Calculated properties

According to r2SCAN, Cu2SnTh2 (space group P4/mbm) has a mass density of 10.35 g cm⁻³, a ΔE vs. competing phases of 17 meV atom⁻¹, an atomization energy per atom of 4.95 eV atom⁻¹ and a Fermi-level density of states of 0.74 per eV per atom.
According to r2SCAN, C3N4Ti8 (space group C2/m) has a mass density of 5.08 g cm⁻³, a ΔE vs. competing phases of 27 meV atom⁻¹, an atomization energy per atom of 6.79 eV atom⁻¹ and a Fermi-level density of states of 0.26 per eV per atom.